Simulation summary

gaseous guan (name: the neutral radical of the N,N'-diisopropyl-2-dimethylamidoguanidinato ligand) was studied in G0W0@ωB97X-D3(BJ)//ωB97X-D3(BJ) (remark: not checked against measurements), where its BE of occupied level 25 (levels counted from the highest, degeneracies grouped) equals 22.3 eV, its BE of occupied level 26 (levels counted from the highest, degeneracies grouped) equals 22.9 eV, its BE of occupied level 27 (levels counted from the highest, degeneracies grouped) equals 23.7 eV, its BE of occupied level 28 (levels counted from the highest, degeneracies grouped) equals 24.6 eV, its BE of occupied level 29 (levels counted from the highest, degeneracies grouped) equals 26.9 eV and its BE of occupied level 30 (levels counted from the highest, degeneracies grouped) equals 27.6 eV.